When BeZn3TeS3 (R3m) is calculated with PBEsol, the static dielectric constant κ is 9.6.

When InMoO4F (C2/m, #12) (-3% uniaxial strain along [001]) is calculated with PBEsol, the static dielectric constant κ is 6.2.

When RbN3 (P4/mmm, #123) is calculated with PBEsol, the static dielectric constant κ is 6.3.

When ZnSiO3 (R3c) is calculated with r²SCAN+D3(BJ), the static dielectric constant κ is 25.2.

When Li2SrSnSe4 (I-42m, #121) is calculated with PBEsol, the static dielectric constant κ is 11.9.

When Li2NbBiO6 (R-3, #148) is calculated with PBEsol, the static dielectric constant κ is 40.0.

When CdAlGaSe3Te (P1) (+3% biaxial strain in the (100) plane) is calculated with PBEsol, the static dielectric constant κ is 10.8.

We ran r2SCAN on Sc2Tl2SSe3 (P3m1) and found that its static dielectric constant κ is 27.1.